Computed values

With DFT (r2SCAN), we obtain for Sn₂CdZnP₂As₂ (space group C2) (remark: without LO-TO splitting) a highest optical phonon frequency at Γ of 328 cm⁻¹.